First-principles data

Within r²SCANh, O24P6TaTeTi2 [R3] is found to have a theoretical band gap Eg of 2.36 eV.
GeI4Sn [P2/m] was studied in DD-r²SCANH with spin-orbit coupling, where its theoretical band gap Eg equals 2.62 eV.
Within DFT-r2SCAN, La7Ni17 [C2] is found to have a theoretical band gap Eg of 0.00 eV.
CsKO3Sn2 [R-3m] was studied in DFT-HSE06, where its theoretical band gap Eg equals 1.63 eV.